Computed values

## O interstitial close to the Ge(001)/Al₂O₃ interface, 0.1 Å into the amorphous Al2O3 from interface 2, the lower (001) face of Ge against Al2O3, bonded to 1 Al + 2 Ge at charge 0, bonded to 2 Ge at charge -2
HSE06 hybrid DFT results
remark: one site in one model; one charge is only metastable; includes a wider rearrangement of the stack; its rebonding leaves an atom further out short of a bond; the defect moves or rebonds away from this site; not converged with the cell's size; this method missed its lab check
0/-1 trap level above the germanium valence band edge: 1.90 eV
energy from the 0/-1 defect level up to the conduction band minimum of germanium: -1.23 eV
trap energy ET − EV for the 0/-1 transition, with respect to the a-Al₂O₃ valence band: 4.15 eV
thermodynamic transition level (0/-1), energy below the conduction band minimum of amorphous Al₂O₃: 1.28 eV
0/-2 trap level above the germanium valence band edge: 1.17 eV
energy from the 0/-2 defect level up to the conduction band minimum of germanium: -0.51 eV

## bond-breaking step CH₃OH* → CH₃O* + hydrogen adatom on ruthenium (0001) with a preadsorbed CO density of 9.8 nm⁻², periodic surface cell of 1.02 square nanometres
rev-vdW-DF2 results
remark: this method missed its lab check on clean surfaces' barriers; the barrier may be too high, as the path starts above the reactants' lowest state
forward barrier Ea,fwd, referenced to the adsorbed reactant: 1.08 eV
reverse reaction barrier with respect to separately adsorbed products: 1.48 eV
transition-state destabilization relative to the clean surface, both energies referenced to the gas (positive = less stable): 0.04 eV

## PtAl₂ (Fm-3m, no. 225), free-standing [100] NW (diameter 1.15 nm), 36 atoms per unit cell, composition Al₂₄Pt₁₂
r2SCAN meta-GGA results
remark: this method missed its lab check on elements' work functions; partly reconstructed from the ideal cut
work function Φ: 4.20 eV

## ScAl7N8 (Cm), Bi on Sc's site, an ordered alloy, in the growth that favours it most, with chemical potentials relative to the elements of 0 eV for Bi and -3.33 eV for Sc
r²SCAN with HSE06 band edges results
remark: the host itself is unstable; the chemical potentials are unsure; not checked against measurements
midgap formation energy: 4.13 eV

## polar orthorhombic (Pca21) Hf0.5Zr0.5O2 with La on 12.5% of the cation sites and Mo on 6.25% of the cation sites, stress-free, one quasi-random Hf13Zr13La4Mo2O64 cell
r²SCAN+rVV10 results
effective coordination number (ECN) of Mo: 4.8
mean bond length at Mo sites: 1.878 Å
effective coordination number (ECN) of O: 3.0
mean bond length at O sites: 2.119 Å

## restructured a-Si₃N₄ with NH₂ and NH, one impact of a neutral 50 eV Ar atom, 75° off-normal incidence, trajectory 0.93 Å from H 0.8 Å beneath the top and 1.55 Å from N 1.4 Å beneath the top, 0 K substrate, at the instant the projectile feels the largest force
r²SCAN molecular dynamics results
remark: one trajectory, not a mean; a learned potential made the glass
force on the bombarding species: 14.7 eV/Å
projectile distance to the closest hydrogen atom: 1.72 Å
projectile depth below the topmost host atom (negative if above): -0.23 Å
projectile kinetic energy Ek: 42.25 eV

## TiSi₂ (Cmcm, no. 63), vacancy-mediated Ga diffusion, replacing silicon, paired with a silicon vacancy, with a < c < b
PBEsol on r²SCAN geometries results
remark: not checked against measurements; activation energies built on it missed their lab check
Em along [100]: 0.64 eV
in-plane (010) migration barrier, upper bound: 0.65 eV
upper bound on the barrier to 3D long-range migration, Em: 1.83 eV
peak energy of the highest impurity–vacancy exchange step, measured from the most strongly bound impurity–vacancy pair: 0.42 eV

## ordered Ga₀.₇₅Al₀.₂₅P (P-43m, no. 215), Rh_Ga center, ordered phase of the alloy
r²SCAN with HSE06 band edges results
remark: less sure for a partly filled d or f shell; a lower state may be missing
charge-state transition level (0/+) referenced to the VBM: 0.67 eV
charge-state transition level (0/+) under the CBM: 1.62 eV
charge-state transition level (-/0) referenced to the VBM: 1.19 eV
charge-state transition level (-/0) under the CBM: 1.10 eV

## HfSi₂ (Cmcm, no. 63)
PBEsol + non-self-consistent spin-orbit coupling on rescaled r²SCAN geometries results
remark: not checked against measurements
bulk Sharvin conductance per unit area in the [001] direction at 300 K: 0.416 ×10¹⁵ S/m²

## monoclinic ZrO2 (P21/c), Tc on Zr's site, charge +2, spin 1/2, about C1 symmetry, nucleus: O with 1 Tc at 1.81 Å and 2 Zr at 2.27 to 2.28 Å, 1.81 Å from the atom with the most spin
HSE06 hybrid DFT results
Fermi contact hyperfine coupling a_iso of ¹⁷O: 1.05 MHz
¹⁷O anisotropic hfi parameter (A∥ − a)/2: -12.9 MHz
quadrupolar coupling constant χ of oxygen-17: 5.30 MHz
ηQ: 0.51
integrated spin magnetization in the atom's Voronoi volume: 0.030 electrons
Np↑ − Np↓ in the atom's PAW sphere: 0.010 electrons

## reaction AlH(hfac)* → Al(hfac)* + H* on Al/Cu-terminated θ-CuAl2(101), hfac: hexafluoroacetylacetonate
harmonic transition-state theory on rev-vdW-DF2 results
remark: this method missed its lab check on barriers
log10 of the forward rate constant in s⁻¹ at 200 °C: 5.8
log10 of the forward rate constant in s⁻¹ at 300 °C: 7.1
log10 of the forward rate constant in s⁻¹ at 400 °C: 8.0
log₁₀(k_−1/s⁻¹), reverse step, per site with θ = 1 for each reacting adsorbate, T = 300 °C: 8.1

## clean RuAl(110), ordered monolayer of the carboxylic acid C19H38O2 (R-COOH → RCOO* + ½ H2, R = octadecyl), 3.19 molecules/nm², 2 per cell
optB88-vdW on rev-vdW-DF2 geometries results
remark: not checked against measurements; r2SCAN+rVV10's magnetism here may be an artefact
per-molecule reaction energy ΔEr (from the uncoated surface and gaseous reactant, ΔEr < 0 favorable): -3.42 eV

## Si(100)-2×1 surface saturated with H–Si–Si–OH dimers, all oriented the same way within a row, surface Si atom (bonded to O and 2 Si, and to Cl of the adsorbate; 1.5 Å below the adsorbate-free surface's top heavy atom) beside reacted PCl3 (split into Cl2P (on Si) and Cl (on Si)), 0.85 nm⁻² coverage
r²SCAN ΔSCF on r²SCAN+rVV10 geometries results
remark: its lab check passed, but had no case like this; the surface is metastable, as it has a lower form; other products may be lower
Si 2p3/2 core ionization energy (relative to the vacuum level of the surface with no adsorbate, calibrated using one experimental peak): 105.43 eV
EB(Si 2p3/2) − EB(substrate Si 2p3/2): 1.86 eV
Si 2p3/2 core-level shift excluding final-state screening, relative to the same line of the substrate: 1.25 eV
final-state (screening) contribution to the Si 2p3/2 binding energy shift from the substrate line: 0.61 eV

## bare α-Al2O3(0001), reaction Al* + 3 HCl(g) + 2 CH3CN(g) → Al vacancy holding 3 H + AlCl3(CH3CN)2(g) at a top Al atom (originally bonded to 3 O), 1.37 nm² cell
ωB97M-V//r²SCAN+rVV10 results
remark: not checked against measurements
overall reaction energy per removed atom: -2.86 eV

## solution-phase oxidation of the Si-Si linkage of Si(OH)₃-Si(GeH₃)₃ (a molecular cluster representing SiGe) by CH3C(O)OOH in water, extra explicit H2O: 3, etchant: 1 mol/L, reaction type: multistep oxidation
ωB97M-V/SMD//B3LYP-D4 results
remark: this method missed its lab check
Gibbs free energy barrier at 25 °C (largest rise from the reactants or any preceding minimum): 71.5 kJ/mol
log10 of the pseudo-first-order Eyring rate constant per bond in s⁻¹ at 25 °C and 1 mol/L etchant: 0.3
log_10 of the per-bond second-order Eyring rate constant (M⁻¹ s⁻¹) at 25 °C in the dilute limit: 0.3

## amorphous 2:1:3 indium-gallium-zinc oxide, O atom (bonded to 1 In, 1 Ga and 2 Zn; to 1 In and 2 Zn without the defect; 3.51 Å from the defect) at an O vacancy holding two H (charge +2; as one H on metal and a hydroxyl; the missing O was bonded to 1 Ga and 3 Zn; nearest metals Zn at 1.9 Å, Zn at 2.0 Å, Zn at 2.3 Å, Ga at 3.1 Å and Zn at 3.4 Å)
r2SCAN meta-GGA results
remark: not checked against measurements; a learned potential made the glass; without the cell's charged background, about 0.2 eV higher per unit of positive charge; with the core hole its sign may differ
initial-state ΔBE(O 1s) vs. the O mean in the defect-free film: 0.28 eV
O 1s binding energy shift in the initial-state approximation, relative to the same atom without the defect: 0.72 eV